Computed values

| Compound | System | Method | Remark | Vacuum level shift relative to the unmodified surface, referenced to the electrostatic potential deep in the slab [eV] |
|---|---|---|---|---|
| pristine rutile TiO2(110) after adsorption of 2.6 HBr/nm² | 1.15 nm² supercell | r²SCAN+rVV10 | sensitive to the slab's thickness | 0.47 |
| hydroxylated wz-ZnO(0001) with a bridging OH density of 5.6 nm⁻², after HCl adsorption to 5.5 nm⁻² | 1.08 nm² supercell | rev-vdW-DF2//r²SCAN+rVV10 | a rebuilt layer, which a real surface needn't reach; the polar slab has an unscreened field | 2.67 |
| initially bare monoclinic ZrO2(-111), after adsorbing 3.0 HF per nm² | 1.33 nm² cell | r²SCAN+rVV10 | a rebuilt layer, which a real surface needn't reach | -0.34 |
| pristine a-InGaZnO4 after substitution of S for 1.7 O/nm² | 1.16 nm² supercell | r²SCAN+rVV10 | one patch of a glass that a learned potential made | 0.09 |
| germanium (100) surface, initially bare with p(2×2) buckled dimers, after adsorption of 1.6 × 10¹⁴ HCl molecules/cm² | 1.28 nm² supercell | r²SCAN+rVV10 | this method missed its lab check on level shifts | 0.50 |
| restructured a-Al2O3 with OH groups after adsorption of 1.8 HCl molecules per nm² | 1.11 nm² supercell | RPBE//r²SCAN+rVV10 | a rebuilt layer, which a real surface needn't reach; one patch of a glass that a learned potential made | 0.73 |
| restructured a-Si3N4 with NH2 and NH groups after adsorption of 0.9 HCl molecules per nm² | 1.16 nm² supercell | r²SCAN+rVV10 | a rebuilt layer, which a real surface needn't reach; one patch of a glass that a learned potential made | -0.02 |
| initially bare InP(110), after adsorbing 4.1 H per nm² | 1.47 nm² cell | RPBE//r²SCAN+rVV10 | r2SCAN+rVV10 missed its lab check on level shifts | -0.10 |
| MoS2 nanosheet one layer thick, carrying 8.6 H adatoms per square nanometre | 1.40 nm² supercell | rev-vdW-DF2//r²SCAN+rVV10 | a rebuilt layer, which a real surface needn't reach | -0.38 |
| initially clean AlN(10-10) with 6.5 nm⁻² of N replaced, each by 3 F | 0.93 nm² supercell | HSE06//r²SCAN+rVV10 | a rebuilt layer, which a real surface needn't reach | 2.17 |
| initially bare Si0.5Ge0.5(100), with buckled dimers (p(2×2)), after adsorbing 6.5 F per nm² | 1.23 nm² supercell | rev-vdW-DF2//r²SCAN+rVV10 | a rebuilt layer, which a real surface needn't reach; one random arrangement of the alloy; r2SCAN+rVV10 missed its lab check on level shifts | 0.87 |
| amorphous HfO2 with a starting OH coverage of 6.7 nm⁻² and an adsorbed HF loading of 6.7 nm⁻² | 1.20 nm² supercell | HSE06//r²SCAN+rVV10 | a rebuilt layer, which a real surface needn't reach; one patch of a glass that a learned potential made | 0.94 |
| fluorinated rutile SnO2(110), with 4.7 terminal F and 4.7 bridging F per nm², after replacing 2.3 O per nm² by 2 F each | 1.29 nm² cell | r²SCAN+rVV10 | a rebuilt layer, which a real surface needn't reach; sensitive to the slab's thickness | 0.36 |
| 4H-SiC(0001), with one H on each top Si atom, after replacing 1.0 H per nm² by F | 0.98 nm² supercell | rev-vdW-DF2//r²SCAN+rVV10 | on the hexagonally stacked one of this polytype's two terraces; r2SCAN+rVV10 missed its lab check on level shifts | 0.18 |
| bixbyite-type In2O3(111) prehydroxylated with 3.4 OH/nm² in bridge sites, after uptake of 2.3 HF/nm² | 1.78 nm² supercell | r²SCAN+rVV10 | a rebuilt layer, which a real surface needn't reach | 1.16 |
| α-quartz SiO2(0001) with 9.7 nm⁻² geminal silanols, after F substitution of 3.5 nm⁻² OH | 1.44 nm² supercell | r²SCAN+rVV10 | - | 0.19 |
| HF/MgO(100) (8.5 molecules nm⁻² adsorbed on the clean surface) | 1.41 nm² supercell | HSE06//r²SCAN+rVV10 | a rebuilt layer, which a real surface needn't reach | 0.11 |
| bixbyite-type Y2O3(111) prehydroxylated with 3.1 OH/nm² in bridge sites, after uptake of 4.1 HF/nm² | 1.94 nm² supercell | rev-vdW-DF2//r²SCAN+rVV10 | - | -0.15 |
| H-terminated Si(110) (one H per top Si atom) with 4.8 H per nm² additionally adsorbed | 1.25 nm² supercell | r²SCAN+rVV10 | a rebuilt layer, which a real surface needn't reach; this method missed its lab check on level shifts | 0.06 |
| rearranged form of fluorinated β-Ga2O3(010), with terminal F and bridging F, after replacing 1.5 O per nm² by 2 F each | 1.37 nm² supercell | r²SCAN+rVV10 | - | -0.26 |
| initially unpassivated, dimerized diamond (100) in the symmetric (2×1) structure, after adsorbing 7.9 oxygen atoms per nm² | 1.01 nm² supercell | r²SCAN+rVV10 | a rebuilt layer, which a real surface needn't reach; r2SCAN+rVV10's magnetism here may be an artefact; this method missed its lab check on level shifts | 1.25 |
| restructured, hydroxylated h-La2O3(0001) surface bearing OH, after OH-to-Cl exchange at 7.5 sites per nm² | 1.20 nm² supercell | HSE06//r²SCAN+rVV10 | a rebuilt layer, which a real surface needn't reach | 3.16 |